First-principles data

Compound	Symmetry	Case	Functional	Remark	Result
GeMoPd	P4/nmm, #129	-	LDA	-	average DOS within approximately ±0.2 eV of the Fermi level 0.670 states/eV per atom
NaLi6Sc	R-3m	-	PBEsol	-	average DOS within approximately ±0.2 eV of the Fermi level 0.825 states/eV per atom
O₆Pb₂RuZr	P4mm, #99	-	PBE	-	average DOS within approximately ±0.2 eV of the Fermi level 0.292 states/eV per atom; spin polarization around the Fermi energy -57.34 %; maximum local spin moment 1.328 Bohr magnetons
Sn4ZnTe5	I4/mmm	-	PBEsol	-	average DOS within approximately ±0.2 eV of the Fermi level 0.175 states/eV per atom
PbSiSn₂	R3m, #160	on the lattice of Sn2GeSi	rSCAN	doubtful	average DOS within approximately ±0.2 eV of the Fermi level 0.054 states/eV per atom
ordered RuGe₀.₅Si₀.₅	Pmn2₁, #31	-1% biaxial strain in the (001) plane	LDA	-	average DOS within approximately ±0.2 eV of the Fermi level 0.706 states/eV per atom
Ag₂HgSr	Cmcm, #63	+3.6% uniaxial strain along [001], other dimensions held	LDA	-	average DOS within approximately ±0.2 eV of the Fermi level 0.407 states/eV per atom
C₃Ge₂Si₅	Imm2, #44	-	vdW-DF-cx	-	average DOS within approximately ±0.2 eV of the Fermi level 0.185 states/eV per atom
HgNa₃	Fm3̄m, #225	at 4.5 GPa	LDA	-	average DOS within approximately ±0.2 eV of the Fermi level 0.382 states/eV per atom; mean carrier speed at the Fermi energy 8.487 10⁵ m/s
NbW	Pm-3m	at 12 GPa	optB88-vdW	doubtful: the k-mesh, or the interpolation on it, may be too coarse	average DOS within approximately ±0.2 eV of the Fermi level 0.535 states/eV per atom; relative enthalpy ΔH vs. the Cmmm polymorph 11.51 meV atom⁻¹
fluorite-type Al2Cu	Fm-3m	-	SCAN	-	average DOS within approximately ±0.2 eV of the Fermi level 0.268 states/eV per atom; mean carrier speed at the Fermi energy 11.97 10⁵ m/s
CoHfNiSi₂	I4̄m2, #119	+2.4% biaxial strain in the (001) plane	vdW-DF-cx	-	average DOS within approximately ±0.2 eV of the Fermi level 0.823 states/eV per atom
O₄TiW	Cmmm, #65	+4.5% shear strain between [010] and [100]	rVV10	-	average DOS within approximately ±0.2 eV of the Fermi level 0.595 states/eV per atom
As₂CaCoNi	I4̄m2, #119	+2% biaxial strain in the (110) plane	LAK	-	average DOS within approximately ±0.2 eV of the Fermi level 0.356 states/eV per atom; spin polarization around the Fermi energy -4.67 %; maximum local spin moment 1.484 Bohr magnetons
MnO₃Sb	R3m, #160	-2% biaxial strain in the (0001) plane	RPBE	doubtful	average DOS within approximately ±0.2 eV of the Fermi level 0.133 states/eV per atom; spin polarization around the Fermi energy 100 %
FeMoNiPt	P4mm, #99	-	PBE	-	average DOS within approximately ±0.2 eV of the Fermi level 0.830 states/eV per atom; mean carrier speed at the Fermi energy 3.169 10⁵ m/s; spin polarization around the Fermi energy -32.59 %; maximum local spin moment 2.890 Bohr magnetons
Hf₂N₅Si₂Zr	I4/mmm, #139	-	PBE	-	average DOS within approximately ±0.2 eV of the Fermi level 0.344 states/eV per atom
HfSnTe4	-	sheet	PBE	doubtful	average DOS within approximately ±0.2 eV of the Fermi level 0.315 states/eV per atom
CrNbTe4	-	sheet	PBEsol	-	average DOS within approximately ±0.2 eV of the Fermi level 0.458 states/eV per atom; spin polarization around the Fermi energy -15.35 %; maximum local spin moment 2.496 Bohr magnetons
ordered GaTe₀.₆S₀.₄	I4/mmm, #139	at 2 GPa	PBE+D3(BJ)	-	average DOS within approximately ±0.2 eV of the Fermi level 0.340 states/eV per atom
Al₆NbTi	C2/m, #12	-	PBEsol	-	average DOS within approximately ±0.2 eV of the Fermi level 0.328 states/eV per atom
B₂V₃	P4/mbm, #127	+3% shear strain between [001] and [100]	r2SCAN	-	average DOS within approximately ±0.2 eV of the Fermi level 0.330 states/eV per atom; ΔE vs. the undeformed cell 6.200 meV atom⁻¹; shearing stress 6.765 GPa
Bi₂Cl₂SbTa	P6̄m2, #187	-	vdW-DF-cx	-	average DOS within approximately ±0.2 eV of the Fermi level 0.449 states/eV per atom
Au₃Cu	Pm3̄m, #221	+2% uniaxial strain along [001]	LDA	-	average DOS within approximately ±0.2 eV of the Fermi level 0.304 states/eV per atom; mean carrier speed at the Fermi energy 8.286 10⁵ m/s; ΔE vs. the undeformed cell 1.333 meV atom⁻¹; applied uniaxial stress (σ > 0 for tension) 1.513 GPa